Computed values

| compound | symmetry | case | theory | work function [eV] |
|---|---|---|---|---|
| Ga2 La1 Sr1 | P2₁/m | (010)-oriented surface, 8.7 Å thick film | r²SCAN | 2.79 |
| Mo1 Nb3 W2 | P4mm | (110)-oriented surface, 9.0 Å thick film | GGA-PBEsol | 4.57 |
| Al2 Si2 Sr3 | Immm | (010)-oriented surface, 4.8 Å thick film | HSE06 | 2.41 |
| Ge1 Si2 Ti3 Zr3 | P6̄2m | (101̄0)-oriented surface, 6.1 Å thick film | HSE06 | 3.70 |
| LaY3In2 | - | (110) film, about 9 Å thick ({10-10} on the underlying hexagonal axes), with Pb for the outermost In | r²SCAN | 3.39 |
| TiAu4 | I4/m | (101) surface, 10.1 Å film | SOGGA | 5.06 |
| Fe3 Ga1 Ta2 | P6₃/mmc | (101̄0)-oriented surface, 12.5 Å thick film | HSE06 | 4.30 |
| Al3 Au2 Hf3 Rh1 | P6̄2m | (101̄0)-oriented surface, 5.8 Å thick film | MS-B86bl | 3.43 |
| Au2 Si2 Tb1 | I4/mmm | (100)-oriented surface, 4.2 Å thick film | GGA-PBEsol | 4.36 |
| Co2 Ga2 Sr1 | P4/nmm | (100)-oriented surface, 6.2 Å thick film | optB88-vdW | 3.25 |
| RuIr4 | I4/m | (110) surface, 12.8 Å film | SCAN+rVV10 | 5.18 |
| Ru5 Sc4 Zr1 | P4/mmm | (101)-oriented surface, 12.5 Å thick film | r2SCAN+rVV10 | 3.59 |